First-principles data

Compound  Space group  Method  Theoretical least direct gap [eV]  observed
α-Bi2O3  -  HSE06 hybrid DFT  3.59  Bi2O3 (β, tetragonal, P-421c): band gap 2.58 eV
LaAlSiS5  P2_1/c  r²SCAN+rVV10  2.34  -
GdIn3O6 (gadolinium indium oxide)  Ia-3  r2SCAN meta-GGA  1.95  -
Cu2ReCl6 (copper rhenium chloride)  P-31c  HSE06 hybrid DFT  2.34  -